DFT results

Crystal	Space group	Functional	Density of electronic states g(E) within roughly 0.4 eV on either side of the Fermi level [states/eV per atom]
TiB12C2	R-3m	GGA-PBE	0.261